DFT results

crystal & space group & system & theory & remark & result \\
\hline
ScFe2 & Fd-3m & (111) surface, ending in Fe over Sc & r2SCAN & - & work function Φ 3.57 eV \\
In$_3$AlN$_4$ & Cm & - & r2SCAN & - & energy above the hull (EAH) 69 meV atom⁻¹; cohesive energy 4.16 eV per atom; mass density 6.26 g/cm^3 \\
bixbyite In$_2$O$_3$ & - & complex of an In monovacancy and an O monovacancy & r2SCAN & the host may rearrange around v_In–v_O(+2) & metastable E(2+/+) - E$_{VBM}$ 0.80 eV \\
thortveitite (Sc2Si2O7) & C2/m & Co on Sc's site & r²SCAN with HSE06 band edges & - & zero-phonon transition energy for electron capture by the q = 0 defect 3.76 eV; Franck–Condon shift for electron capture at charge 0 0.97 eV; ⟨ħω⟩ (e⁻ capture, initial q = 0) 83 meV; lower limit on the Huang–Rhys factor for electron capture by a center of charge 0 11.7; classical barrier for nonradiative electron capture in the 0 charge state 2.01 eV; PL band maximum ħω_max for radiative capture of a CBM electron in charge state 0 2.79 eV \\
GdScCl$_6$ & C2 & - & HSE06 & - & calculated bandgap in the monolayer limit 5.68 eV \\
brownmillerite Ba$_2$In$_2$O$_5$ & - & interstitial O, growth conditions most conducive to defect formation & r²SCAN with HSE06 band edges & further charges may be stable & defect formation energy ΔH$_D$,q (q = -1, E$_F$ = E$_V$) 1.92 eV; defect formation energy ΔH$_D$,q (q = -2, E$_F$ = E$_V$) 2.93 eV \\
wurtzite BeO & - & B substitutional on Be & HSE06 & B_Be(-4) can rearrange into a lower defect; B_Be(-4) may not be converged & total spin moment for q = -4 1 μ_B \\
Sc0.75Y0.25VO4 & I41/amd & random alloy & r2SCAN & - & alloy formation energy relative to the end members 5.8 meV atom⁻¹; Ω (regular solution model) 0.186 eV per shared site; mass density 3.90 g/cm^3; volume in excess of the Vegard's law prediction 0.1 % \\
K2NiF4-type Ba$_2$ZrS$_4$ & - & Ba diffusion via vacancies, ion charge: 2, path: the easiest & HSE06 on a learned potential's paths & - & migration barrier 0.80 eV \\
hafnon (HfSiO$_4$) & - & complex of an Al substitutional on Si and H in an interstitial position & HSE06 & - & association energy (energy cost of separating the pair) for Al$_{Si}^{0}$ + H$_{i}^{+}$ ⇌ (Al$_{Si}$–H$_{i}$)$^{+}$ 0.44 eV; association energy (energy cost of separating the pair) for Al$_{Si}^{-}$ + H$_{i}^{+}$ ⇌ (Al$_{Si}$–H$_{i}$)$^{0}$ 0.83 eV; association energy (energy cost of separating the pair) for Al$_{Si}^{-}$ + H$_{i}^{-}$ ⇌ (Al$_{Si}$–H$_{i}$)$^{2-}$ -0.26 eV \\
Sc$_3$InN$_{0.5}$C$_{0.5}$ & Pm$\bar{3}$m & random solid solution & r2SCAN & - & cell volume per atom 18.2 Å³ per atom \\
AlTaO$_4$ & C2/m & small hole polaron & r2SCAN & - & trapping energy 0.71 eV; E$_t$ − E$_v$ 2.07 eV; lattice distortion energy 1.36 eV; activation energy for hopping 0.22 eV \\
AgNO$_3$ & R3c & O monovacancy, in equilibrium with the competing phases the host would decompose into & r²SCAN with HSE06 band edges & further charges may be stable & formation energy for E$_F$ in the middle of the band gap 1.18 eV \\
zircon-type TbCrO$_4$ & - & (1 0 0) surface plane, terminated by O over TbCrO$_2$ & r2SCAN & - & outward relaxation of surface O atoms relative to the slab center -0.02 angstrom \\
full-Heusler ScNi$_2$In & - & neutral In monovacancy, In-rich & r2SCAN & ends as Ni on In's site beside a vacancy of Ni & ΔE$_f$ 1.72 eV \\
TmAlB$_4$ & Pbam & neutral B monovacancy, Wyckoff position 4h (0.11, 0.55, 0.5), in the B-rich limit & r2SCAN & - & formation energy before geometry optimization 3.05 eV \\